Task: estimate the DD-PBE0 on HSE06 geometries result for a pair made of an indium dopant on a hafnium site and an indium dopant on a hafnium site in monoclinic hafnium(IV) oxide [P2_1/c, no. 14] (charge -1, spin 1/2, about C1 symmetry, nucleus: O with 2 Hf at 2.01 to 2.13 Å and 1 In at 2.11 Å, 2.78 Å from the atom with the most spin) (remark: this charge is never the stable one).
Answer: isotropic hyperfine interaction with the oxygen-17 nucleus -9.38 MHz, anisotropic part b of the ¹⁷O hyperfine interaction (A∥ = a_iso + 2b) -7.97 MHz, oxygen-17 quadrupole coupling constant (QCC) -2.36 MHz and atomic spin population (Voronoi partitioning) 0.044 electrons

Task: estimate the r2SCAN on HSE06 geometries result for a pair made of a carbon dopant on an aluminum site and an yttrium dopant on an aluminum site in alpha-aluminum(III) oxide (charge +2, spin 1/2, about C1 symmetry, nucleus: O with 4 Al at 1.88 to 2.05 Å, 2.34 Å from the atom with the most spin) (remark: in a test radical the isotropic part was over 25% off the all-electron value).
Answer: isotropic hyperfine interaction with the oxygen-17 nucleus -43.3 MHz and anisotropic part b of the ¹⁷O hyperfine interaction (A∥ = a_iso + 2b) -38.6 MHz

Task: estimate the PBEsol on HSE06 geometries result for a manganese dopant on a zirconium site in monoclinic zirconium(IV) oxide [P2_1/c, no. 14] (charge -1, spin 2, about C1 symmetry, nucleus: O with 2 Zr at 2.00 to 2.08 Å and 1 Mn at 2.18 Å, 2.18 Å from the atom with the most spin).
Answer: isotropic hyperfine interaction with the oxygen-17 nucleus -13.3 MHz, anisotropic part b of the ¹⁷O hyperfine interaction (A∥ = a_iso + 2b) -1.87 MHz, oxygen-17 quadrupole coupling constant (QCC) -1.30 MHz and atomic spin population (Voronoi partitioning) 0.073 electrons